First-principles data

| compound | system | theory | remark | log₁₀ of the first-order rate constant for reaction from the adsorbed state, in s⁻¹, at 100 °C | log₁₀ of the first-order rate constant for reaction from the adsorbed state, in s⁻¹, at 200 °C | log₁₀ of the first-order rate constant for reaction from the adsorbed state, in s⁻¹, at 300 °C | log₁₀ of the first-order rate constant for reaction from the adsorbed state, in s⁻¹, at 400 °C |
|---|---|---|---|---|---|---|---|
| hydroxylated α-cristobalite SiO$_2$(101) with 4.9 single silanols per nm² | reaction O-TaCl4* + AlHMe2 → O-TaHCl3* + AlMe2Cl (ligand swap with a co-reactant; following O-H* + TaCl5 → O-TaCl4* + HCl; the grafted Ta is bonded to one O and one OH of the surface), 1.63 nm² simulation cell | transition-state theory on HSE06-D3(BJ)//r²SCAN+rVV10 | not checked against measurements; the products lie above the transition state; the saddle may be that of another motion; this method's largest rise lies between other states | 6.3 | 7.7 | 8.6 | 9.2 |